According to DFT (PBEsol), nickel disilicide [Fm3̄m] (C1 fluorite lattice, fully relaxed shear along [110] on the (001) plane) (remark: the same calculation in r2SCAN missed its lab check; in r2SCAN an instability sets in before the peak) has an ideal shear strength (ISS) taken as the first peak in true stress of 17.4 GPa.